{"compound": "BaMo2O2(P2O7)2", "space_group": "P21/c", "method": "r2SCAN+U", "magnetization M [μB/atom]": 0.00}